α-cristobalite SiO2 (101) with silanol number αOH = 4.9 nm⁻² (single silanols), N atom (in C8H22HfN3; bonded to 2 H and Hf; accepting an H bond from O) of the adsorbed product of the step O-Hf(NEt2)3* + NH3 → O-Hf(NH2)(NEt2)2* + HNEt2 (earlier: Hf(NEt2)4 binds at O-H and loses NEt2 as HNEt2), adsorption density 0.61 nm⁻² | HSE06 ΔSCF on r²SCAN+rVV10 geometries (remark: its lab check passed, but had no case like this; the product may have lower forms) | EB(N 1s) (adsorbate-free surface E_vac = 0, calibrated to one experimental line) 403.41 eV
pristine β-Si3N4(0001), surface N atom (bonded to 2 Si, and to Si of the adsorbate; 0.1 Å below the adsorbate-free surface's top heavy atom) beside reacted SiMe3Cl (split into C3H8Si (on N and Si), H (on N) and Cl (on Si)), adsorption density 0.67 nm⁻² | PBEsol ΔSCF on r²SCAN+rVV10 geometries (remark: its lab check passed, but had no case like this; the surface is metastable, as it has a lower form; other products may be lower) | EB(N 1s) (adsorbate-free surface E_vac = 0, calibrated to one experimental line) 403.13 eV | nitrogen 1s core-electron binding energy shift (ΔCEBE) from the same level in the substrate 0.31 eV